First-principles data

Q: What does PET-OMat-S (machine-learned potential) give for Ni7Al2Ga2 in P-6m2?
A: The elastic constant C44 is 32.36 GPa.

Task: estimate the PET-MAD-S 1.6 (machine-learned potential) result for NaMgAs in P4/nmm.
Answer: elastic constant C44 17.61 GPa, Poisson's ratio (Hill average) 0.229, longitudinal speed of sound in a polycrystal 4.845 km/s, transverse speed of sound in a polycrystal 2.872 km/s and elastic Debye temperature 334.3 K

Task: estimate the MACE-MPA-0+D3(BJ) (machine-learned potential) result for Mg2LaTaO6 in R-3.
Answer: elastic constant C44 70.75 GPa

Q: What does PET-MAD-S 1.6+D3(BJ) (machine-learned potential) give for Ga4P2AsSb in I-4?
A: The elastic constant C44 is 55.48 GPa, the Poisson's ratio (Hill average) is 0.242, the Vickers hardness (empirical estimate) is 6.416 GPa, the longitudinal speed of sound in a polycrystal is 5.011 km/s, the transverse speed of sound in a polycrystal is 2.922 km/s and the elastic Debye temperature is 342.2 K.

Q: What does PET-OMat-S (machine-learned potential) give for MgCu2SnTe4 in I-4?
A: The elastic constant C44 is 23.24 GPa, the Poisson's ratio (Hill average) is 0.324, the longitudinal speed of sound in a polycrystal is 3.485 km/s, the transverse speed of sound in a polycrystal is 1.777 km/s and the elastic Debye temperature is 189.4 K.

Q: What does MACE-MPA-0 (machine-learned potential) give for RuNiCoAl2 in I4mm?
A: The elastic constant C44 is 116.5 GPa and the Poisson's ratio (Hill average) is 0.379.

Q: What does r²SCAN give for CsGeCl3 in Pm-3m (lattice parameters set to CsGeBr3 values)?
A: The elastic constant C44 is 10.43 GPa, the Poisson's ratio (Hill average) is 0.203, the longitudinal speed of sound in a polycrystal is 3.093 km/s, the transverse speed of sound in a polycrystal is 1.889 km/s and the elastic Debye temperature is 192.0 K.

Task: estimate the MACE-MPA-0 (machine-learned potential) result for FeAl2 in I4/mmm (lattice parameters set to RuAl2 values).
Answer: elastic constant C44 98.62 GPa, Poisson's ratio (Hill average) 0.155, longitudinal speed of sound in a polycrystal 5.657 km/s, transverse speed of sound in a polycrystal 3.614 km/s and elastic Debye temperature 493.1 K

Task: estimate the PET-OMat-S (machine-learned potential) result for MoSiC2 in P6_3mc.
Answer: elastic constant C44 59.65 GPa

Q: What does PET-OMat-S (machine-learned potential) give for IrCuAl3 in P3m1?
A: The elastic constant C44 is 68.40 GPa.

Task: estimate the MACE-MPA-0 (machine-learned potential) result for AlSc2N3 in P-3m1.
Answer: elastic constant C44 133.9 GPa

Q: What does MACE-MPA-0+D3(BJ) (machine-learned potential) give for In4NPAs2 in I-4?
A: The elastic constant C44 is 36.30 GPa, the Poisson's ratio (Hill average) is 0.343, the Vickers hardness (empirical estimate) is 3.960 GPa, the longitudinal speed of sound in a polycrystal is 4.376 km/s, the transverse speed of sound in a polycrystal is 2.142 km/s and the elastic Debye temperature is 249.2 K.